- 4H-SiC, defect pair of vanadium at the Si position and a F interstitial, 4H polytype, charge -2, spin 1, on the hexagonal site of Si, about Cs symmetry, nucleus: Si with 4 C at 1.81 to 1.91 Å, 3.1 Å from the atom with the most spin, mean of 2 alike: HSE (remark: the isotropic part lacks core polarization) isotropic HFCC of ²⁹Si -10.1 MHz, anisotropic ²⁹Si hyperfine constant b (A∥ = a + 2b) -0.70 MHz
- amorphous In-Ga-Zn-O (In:Ga:Zn = 3:1:1), O atom (neighbours In at 2.12 Å (which has 5 O), In at 2.21 Å (4 O), In at 2.23 Å (6 O), In at 2.24 Å (6 O); 2.43 Å from the defect) at an O vacancy with one H 3.0 Å away (charge 0; as H on metal; the missing O was bonded to 2 In, 1 Ga and 1 Zn; the metals nearest to the vacant site are In at 2.0 Å, In at 2.1 Å, In at 2.5 Å, Zn at 2.6 Å and Ga at 3.2 Å): HSE06 on r2SCAN geometries (remark: not checked against measurements; a learned potential made the glass; this form is never the stable one in HSE06) ¹⁷O Fermi contact term -61.3 MHz, smallest-magnitude ¹⁷O A-tensor principal component -48.0 MHz, ¹⁷O hyperfine tensor eigenvalue of second-largest magnitude -48.1 MHz, principal ¹⁷O hyperfine coupling constant of largest magnitude -87.8 MHz